{"compound": "orthorhombic Li2GaAl3", "space_group": "Pmmm", "method": "PBE", "DOS within ~0.2 eV of E_F [states/eV per atom]": 0.369}
{"compound": "B2 AlPd", "method": "PBE+SOC", "DOS within ~0.2 eV of E_F [states/eV per atom]": 0.317}